* IrH(PF3)4(ads) → Ir(PF3)4(ads) + H(ads) on Ir(111) at a PF3 precoverage of 1.9 nm⁻², 1.61 nm² surface supercell: harmonic transition-state theory on rev-vdW-DF2 (remark: this method missed its lab check on clean surfaces' barriers; any barrier to entering the layer is left out; no saddle, as the path falls straight to the products; may be too fast, as any rise to the separated fragments isn't counted; further bonds break past the saddle) log10 of the reaction probability per collision from the gas (300 °C, if the layer doesn't block it) -1.7
* the reaction AlH(CH3)2* → Al(CH3)2* + H* on Al/Ni-terminated NiAl(110) precovered with 7.5 Cl per nm², 0.94 nm² cell: harmonic transition-state theory on r2SCAN+rVV10//rev-vdW-DF2 (remark: the same calculation in rev-vdW-DF2 missed its lab check on clean surfaces' barriers; the saddle has no imaginary mode on a rigid slab; the saddle is mainly another motion than the bond's breaking) log10 of the reaction probability per collision from the gas (300 °C, if the layer doesn't block it) 0.0
* Al(CH3)2Cl* → Al(CH3)Cl* + CH3* on Al-terminated Al3Ta(110) with 8.6 CH3O nm⁻² preadsorbed, 1.4 nm² surface supercell: harmonic transition-state theory on optB88-vdW//rev-vdW-DF2 (remark: the same calculation in rev-vdW-DF2 missed its lab check on clean surfaces' barriers; the layer has a lower arrangement that the search missed; the surface itself rearranges; the layer rearranges into a higher form than its reference, and a lower one may exist; may be too fast, as any rise to the separated fragments isn't counted) log10 of the reaction probability per collision from the gas (300 °C, if the layer doesn't block it) -14.9
* Ta(CH3)3Cl2(ads) → Ta(CH2)(CH3)2Cl2(ads) + H(ads) on TaSi2(10-12) (Si termination, Ta precoverage 17.7 nm⁻²), 1.53 nm² surface supercell: harmonic transition-state theory on optB88-vdW//rev-vdW-DF2 (remark: the same calculation in rev-vdW-DF2 missed its lab check on clean surfaces' barriers; the layer has a lower arrangement that the search missed; may be too fast, as any rise to the separated fragments isn't counted) log10 of the reaction probability per collision from the gas (300 °C) 0.0
* reaction NH3* → NH2* + H* on Ru/Si-terminated CsCl-type RuSi(110) precovered with 6.2 N per nm², 0.97 nm² surface supercell: harmonic transition-state theory on RPBE//rev-vdW-DF2 (remark: the surface itself rearranges; any barrier to entering the layer is left out) log10 of the reaction probability per collision from the gas (300 °C, if the layer doesn't block it) -8.0
* reaction Si2Cl6* → 2 SiCl3* on Si-terminated IrSi(011) (axes b < a < c) precovered with 19.1 Ir per nm², 1.57 nm² surface supercell: harmonic transition-state theory on optB88-vdW//rev-vdW-DF2 (remark: the same calculation in rev-vdW-DF2 missed its lab check on clean surfaces' barriers; DFT didn't follow the whole path; the saddle is mainly another motion than the bond's breaking; may be too fast, as any rise to the separated fragments isn't counted) log10 of the reaction probability per collision from the gas (300 °C) -2.8
* reaction Ru(CH2CHCH2)2(cod)* → Ru(CH2CHCH2)(CH2CCH2)(cod)* + H* on Ru(0001) precovered with 7.5 O per nm², 1.59 nm² cell, cod: 1,5-cyclooctadiene: harmonic transition-state theory on RPBE//rev-vdW-DF2 (remark: any barrier to entering the layer is left out; may be too fast, as any rise to the separated fragments isn't counted) log10 of the reaction probability per collision from the gas (300 °C, if the layer doesn't block it) -17.6
* the reaction Si3H8* → SiH3SiHSiH3* + H* on Si-terminated NbSi2(10-12) precovered with 5.2 I per nm², 1.53 nm² cell: harmonic transition-state theory on r2SCAN+rVV10//rev-vdW-DF2 (remark: the same calculation in rev-vdW-DF2 missed its lab check on clean surfaces' barriers; the layer rearranges into a higher form than its reference, and a lower one may exist; any barrier to entering the layer is left out) log10 of the reaction probability per collision from the gas (300 °C, if the layer doesn't block it) -4.1
* the reaction Si2H6* → 2 SiH3* on Si-terminated tetragonal WSi2(112) precovered with 8.0 Cl per nm², 1.24 nm² cell: harmonic transition-state theory on optB88-vdW//rev-vdW-DF2 (remark: the same calculation in rev-vdW-DF2 missed its lab check on clean surfaces' barriers; the layer has a lower arrangement that the search missed; the surface itself rearranges; may include a further rebuilding of the surface; no saddle, and the path may rise further) log10 of the reaction probability per collision from the gas (300 °C, if the layer doesn't block it) -22.6
* Al(CH3)2Cl* → Al(CH3)Cl* + CH3* on the (110) face of IrAl, Al/Ir-terminated, with 9.8 F nm⁻² preadsorbed, 1.02 nm² surface supercell: harmonic transition-state theory on optB88-vdW//rev-vdW-DF2 (remark: the same calculation in rev-vdW-DF2 missed its lab check on clean surfaces' barriers; the layer has a lower arrangement that the search missed; the barrier may be too high, as the path starts above the reactants' lowest state; the saddle has no imaginary mode on a rigid slab; the surface itself rearranges; the layer rearranges into a higher form than its reference, and a lower one may exist; the search may have missed a lower arrangement of the layer; may include a further rebuilding of the surface; an earlier saddle may be higher; may be too fast, as any rise to the separated fragments isn't counted; further bonds break past the saddle) log10 of the reaction probability per collision from the gas (300 °C, if the layer doesn't block it) 0.0
* RhCl(CO)2* dissociation into RhCl(CO)* and CO* on Al-precovered Rh(211) (5.6 Al/nm²), 1.07 nm² surface supercell: harmonic transition-state theory on rev-vdW-DF2 (remark: this method missed its lab check on clean surfaces' barriers; may be too fast, as any rise to the separated fragments isn't counted) log10 of the reaction probability per collision from the gas (300 °C) 0.0
* reaction MoCp(CO)2(NO)* → Mo(CO)2(NO)* + (Cp)* on Mo(110) precovered with 9.1 CO per nm², 1.75 nm² surface supercell: harmonic transition-state theory on rev-vdW-DF2 (remark: this method missed its lab check on clean surfaces' barriers; a lower path may have been missed; any barrier to entering the layer is left out; only an estimate, as no saddle converged; may be too fast, as any rise to the separated fragments isn't counted) log10 of the reaction probability per collision from the gas (300 °C, if the layer doesn't block it) -1.0
* Ni(PF3)4* → Ni(PF3)3* + PF3* on the (111) face of NiSi, Ni/Si-terminated, with 3.9 I nm⁻² preadsorbed, 1.54 nm² surface supercell: harmonic transition-state theory on RPBE//rev-vdW-DF2 (remark: may be too fast, as any rise to the separated fragments isn't counted) log10 of the reaction probability per collision from the gas (300 °C, if the layer doesn't block it) -15.9
* Co(CO)3(NO)* → Co(CO)3* + NO* on Al/Co-terminated CoAl(110) with 17.6 Co/nm² preadsorbed, 0.91 nm² surface supercell: harmonic transition-state theory on RPBE//rev-vdW-DF2 (remark: may include the slab's own magnetism; no saddle was found on the path; may be too fast, as any rise to the separated fragments isn't counted) log10 of the reaction probability per collision from the gas (300 °C) -1.4
* the reaction Mo(N(CH3)2)4* → Mo(CH3NCH2)(N(CH3)2)3* + H* on Si-terminated tetragonal MoSi2(112) precovered with 4.8 I per nm², 1.65 nm² cell: harmonic transition-state theory on rev-vdW-DF2 (remark: this method missed its lab check on clean surfaces' barriers; the layer rearranges into a higher form than its reference, and a lower one may exist; any barrier to entering the layer is left out; may be too fast, as any rise to the separated fragments isn't counted) log10 of the reaction probability per collision from the gas (300 °C, if the layer doesn't block it) -2.9
* reaction Ru(C6H6)(chd)* → Ru(cyclo[CCHCHCHCHCH])(chd)* + H* on Al-terminated RuAl(100) precovered with 22.3 Ru per nm², 1.61 nm² cell, chd: 1,3-cyclohexadiene: harmonic transition-state theory on RPBE//rev-vdW-DF2 (remark: the barrier may be far too high, as the path may not begin at the reactant's lowest pose; the program warned about an electronic state; the search may have missed a lower arrangement of the layer; a lower path, on which other bonds change too, may exist; the barrier may be too low, as DFT didn't follow the whole path; may be too fast, as any rise to the separated fragments isn't counted) log10 of the reaction probability per collision from the gas (300 °C) 0.0
* reaction Si3H8* → SiH3SiH2SiH2* + H* on Si-terminated CoSi2(111) precovered with 2.7 Me-amd per nm², 1.49 nm² cell, Me-amd: N,N'-dimethylacetamidinate: harmonic transition-state theory on RPBE//rev-vdW-DF2 (remark: the layer has a lower arrangement that the search missed) log10 of the reaction probability per collision from the gas (300 °C, if the layer doesn't block it) -23.8
* reaction Si3H8* → SiH3SiH2SiH2* + H* on Si-terminated C54-TiSi2(111) precovered with 3.9 (Cp) per nm², 1.82 nm² surface supercell: harmonic transition-state theory on r2SCAN+rVV10//rev-vdW-DF2 (remark: the same calculation in rev-vdW-DF2 missed its lab check on clean surfaces' barriers; the layer has a lower arrangement that the search missed; the barrier may be too high, as the path starts above the reactants' lowest state; the barrier may be too low, as DFT didn't follow the whole path) log10 of the reaction probability per collision from the gas (300 °C, if the layer doesn't block it) -16.7
* reaction NiCp(NO)* → Ni(NO)* + (Cp)* on Si-terminated NiSi2(111) precovered with 5.2 I per nm², 1.15 nm² surface supercell: harmonic transition-state theory on rev-vdW-DF2 (remark: this method missed its lab check on clean surfaces' barriers; may be too fast, as any rise to the separated fragments isn't counted) log10 of the reaction probability per collision from the gas (300 °C, if the layer doesn't block it) -5.5
* the reaction AlI3* → AlI2* + I* on Al-terminated θ-CuAl2(001) precovered with 3.8 (Cp) per nm², 1.83 nm² cell: harmonic transition-state theory on RPBE//rev-vdW-DF2 (remark: the search may have missed a lower arrangement of the layer; no saddle, and the path may rise further; may be too fast, as any rise to the separated fragments isn't counted) log10 of the reaction probability per collision from the gas (300 °C, if the layer doesn't block it) -23.9
* reaction Ti(CH3)Cl3* → TiCl3* + CH3* on Al-terminated γ-TiAl(110) precovered with 6.6 C2H5 per nm², 1.37 nm² surface supercell: harmonic transition-state theory on RPBE//rev-vdW-DF2 (remark: the barrier may be far too high, as the path may not begin at the reactant's lowest pose; the surface itself rearranges; the layer rearranges into a higher form than its reference, and a lower one may exist; may include a further rebuilding of the surface; may be too fast, as any rise to the separated fragments isn't counted) log10 of the reaction probability per collision from the gas (300 °C, if the layer doesn't block it) -53.6
* the reaction SiF3N(CH3)2* → N(CH3)2* + SiF3* on Si-terminated Mo3Si(110): harmonic transition-state theory on r2SCAN+rVV10//rev-vdW-DF2 (remark: the same calculation in rev-vdW-DF2 missed its lab check on barriers; DFT didn't follow the whole path) log10 of the reaction probability per collision from the gas (300 °C) -2.9
* dissociation of adsorbed Al(CH3)F2 into adsorbed Al(CH3)F and F on Pt(111): harmonic transition-state theory on r2SCAN+rVV10//rev-vdW-DF2 (remark: the same calculation in rev-vdW-DF2 missed its lab check on barriers) log10 of the reaction probability per collision from the gas (300 °C) 0.0
* Co(CO)3(NO)* → Co(CO)2(NO)* + CO* on the (100) face of CoSi, Co/Si-terminated, with 12.8 H nm⁻² preadsorbed, 1.17 nm² surface supercell: harmonic transition-state theory on rev-vdW-DF2 (remark: this method missed its lab check on clean surfaces' barriers; the layer rearranges into a higher form than its reference, and a lower one may exist; the barrier may be far too high, as the top wasn't joined to the reactant; no saddle, as the path falls straight to the products; may be too fast, as any rise to the separated fragments isn't counted) log10 of the reaction probability per collision from the gas (300 °C, if the layer doesn't block it) -3.5